Calculated properties

- tetragonal AsGaTi (space group P4/nmm, No. 129): PET-OMat-S (machine-learned potential) elastic constant C44 7.68 GPa, Poisson's ratio ν_H in the Hill approximation 0.384
- trigonal Al2C3Ta (space group P-3m1, No. 164): PET-OMat-S (machine-learned potential) elastic constant C44 77.47 GPa, Poisson's ratio ν_H in the Hill approximation 0.278, longitudinal wave velocity of the polycrystalline aggregate 7.066 km/s, S-wave velocity of the polycrystalline material 3.918 km/s, θ_D^el 595.7 K